Calculated properties

Compound & Symmetry & Functional & Onset of direct absorption at 1 per μm [eV] & Calculated onset above band gap [eV] & Onset of direct absorption at 10 per μm [eV] & Direct absorption at 589 nm [per μm] & Efficiency of an ideal solar cell 0.5 μm thick by direct absorption [%] \\
\hline
GdYScSbO₇ & Imma, orthorhombic & r2SCAN shifted to the HSE06 gap & 5.15 & 0.39 & 6.00 & 0.00 & 0.0 \\
tetragonal Na₃SbS₄ & - & r2SCAN shifted to the HSE06 gap & 3.52 & 0.40 & 3.75 & 0.00 & 1.5 \\
InHfF₅ & Immm, orthorhombic & r2SCAN+rVV10 shifted to the HSE06 gap & 5.41 & 0.28 & 5.48 & 0.00 & 0.0 \\
SrSO₄ & Cmcm, orthorhombic & r2SCAN shifted to the HSE06 gap & 9.25 & 1.52 & 9.32 & 0.00 & 0.0 \\
LiCrSnF₆ & P312, trigonal & r2SCAN+U shifted to the HSE06 gap & 4.68 & 0.42 & 4.71 & 0.00 & 0.0 \\
Pb7Br2F12 & P-6 & r2SCAN shifted to the HSE06 gap & 5.25 & 0.06 & 5.49 & 0.00 & 0.0 \\
Cs3I2Cl & P-3m1 & r2SCAN+rVV10 shifted to the HSE06 gap & 5.06 & 0.04 & 5.52 & 0.00 & 0.0 \\
Sn₅(BF₄)F₉ & P2₁/c, monoclinic & r2SCAN+rVV10 shifted to the HSE06 gap & 4.96 & 0.04 & 5.24 & 0.00 & 0.0 \\